Compound & Symmetry & Case & Method & Remark & Result \\
\hline
ScAuZnIn(110) surface & F$\bar{4}$3m & slab thickness = 7.0 Å & PBEsol & doubtful & average DOS within approximately ±0.2 eV of the Fermi level 0.639 states/eV per atom \\
Y$_6$RuGa$_2$(10$\bar{1}$0) surface & P$\bar{6}$2m & slab thickness = 20.0 Å & PBEsol & - & average DOS within approximately ±0.2 eV of the Fermi level 1.174 states/eV per atom \\
Pd$_6$AuZn$_2$ & - & (010)-oriented slab, ~11 Å slab cut parallel to {001} of the tetragonal parent structure, with Ni occupying the outermost Pd sites & r2SCAN & - & average DOS within approximately ±0.2 eV of the Fermi level 0.703 states/eV per atom; spin polarization near E$_F$ -50.10 %; maximum local spin moment 0.972 μB \\
CoAl5 & P-3m1 & (10-10) surface, 12.1 Å film & PBEsol+SOC & - & average DOS within approximately ±0.2 eV of the Fermi level 0.594 states/eV per atom; maximum local spin moment 0.709 μB; maximum absolute local orbital moment 0.054 μB \\
HfZrTiTe$_6$ & Cm & two-dimensional structure, 2 layers thick & r2SCAN+D3(BJ) & - & average DOS within approximately ±0.2 eV of the Fermi level 0.276 states/eV per atom \\
BaMn$_2$Bi$_2$(100) surface & I4/mmm & slab thickness = 4.5 Å & r2SCAN & not the ground state & average DOS within approximately ±0.2 eV of the Fermi level 0.615 states/eV per atom; spin polarization near E$_F$ -23.64 %; maximum local spin moment 3.889 μB \\
Ti$_2$Ni(101) surface & I4/mmm & slab thickness = 14.2 Å & r2SCAN+rVV10 & - & average DOS within approximately ±0.2 eV of the Fermi level 0.876 states/eV per atom \\
BaCaPt$_2$Ga$_2$ & P$\bar{3}$m1 & - & MS0 & - & average DOS within approximately ±0.2 eV of the Fermi level 0.502 states/eV per atom \\